DFT results

Compound & Symmetry & System & Method & Result \\
\hline
PdNiIn$_2$ & Fm$\bar{3}$m, no. 225 & - & DFT (r2SCAN) & B$_0$ 135 GPa \\
La$_3$SnO & Pm$\bar{3}$m, no. 221 & - & DFT-LDA & polycrystalline Poisson's ratio ν (Hill average) 0.307; longitudinal sound velocity v$_l$ (polycrystalline) 4.171 km s⁻¹; shear sound speed (polycrystalline) 2.199 km s⁻¹; Debye temperature from elastic wave velocities 251.2 K \\
Ta$_2$RuRh & Fm$\bar{3}$m, no. 225 & - & MS-PBEl & formation energy per atom -0.26 eV/atom \\
Mg$_2$ZnN$_2$ & I4/mmm, no. 139 & ε_[100] = -1%, uniaxial & DFT (r2SCAN) & volume 11.7 Å³/atom \\
Cd2Zn4S2TeSe3 & C2 & - & DFT (r2SCAN) & static ε$_r$ 9.8 \\
Mg$_3$HfZr$_5$ & Cm, no. 8 & - & DFT (PBEsol) & mass density 5.783 g cm⁻³; mean nearest-neighbour (NN) spacing 3.085 Å; a-axis length 5.515 Å; b 9.570 Å; unit-cell edge length c 7.916 Å; lattice angle β of the conventional cell 103.5 degrees \\
InGaAlVAs$_4$ & Pm, no. 6 & - & DFT (PBEsol) & largest local spin magnetic moment μ$_{spin}$ 1.766 Bohr magnetons \\
ZrPt$_8$ & I4/mmm, no. 139 & - & mBEEF & calculated band-gap energy 0.00 eV \\